At the PBEsol+D3 level, β-tritin tetranitride (+3% biaxial (0001) strain at constant perpendicular cell length) shows an energy relative to the unstrained cell of 21.77 meV/atom and a mean in-plane stress, positive in tension of 6.520 GPa.